{"formula": "KUVO6", "sg": "P21/c", "xc": "r²SCAN", "electric field gradient Vzz at V [×10²¹ V/m²]": 0.86, "ηQ(V)": 0.99, "magnitude of CQ(V) [MHz]": 1.08, "highest ν_NQR(V) [MHz]": 0.207}